First-principles data

compound; symmetry; system; method; remark; energy of formation [eV]
TiW2NbSe8; #187; neutral niobium-on-tungsten antisite defect (Nb_W), supercell size: 36 atoms, reference: pure elements; r2SCAN+rVV10; -; -1.2
RuPdGaAl; Pmmm; neutral Ru-on-Al antisite, 32-atom cell, from the pure elements; r2SCAN meta-GGA; -; 3.3
Y2ScInN4; Cmmm; neutral N vacancy (next to 1 In, 1 Sc and 4 Y), 32-atom cell, from the pure elements; DFT (PBEsol); -; 3.0
Ba4IrCuZn2; P-6m2; neutral Cu vacancy, 32-atom cell, from the pure elements; optPBE-vdW; doubtful: it includes the strain energy of another functional's geometry; 0.7